Computed values

## clean (110) surface of molybdenum, surface Mo atom (bonded to 10 Mo, and to C of the adsorbate; 0.1 Å above the adsorbate-free surface's top heavy atom; one of 2 alike) beside intact adsorbed SiMe3(NHSiMe3), at a coverage of 0.89/nm²
r²SCAN ΔSCF on r²SCAN+rVV10 geometries results
remark: its lab check passed, but had no case like this
Mo 3d5/2 BE (vs. EF, one-point calibration to experiment): 227.72 eV
Mo 3d5/2 core-level shift with respect to the substrate line: -0.17 eV
Mo 3d5/2 XPS shift due to initial-state effects, measured from the substrate's own peak: -0.03 eV
Mo 3d5/2 XPS shift due to final-state effects, measured from the substrate's own peak: -0.14 eV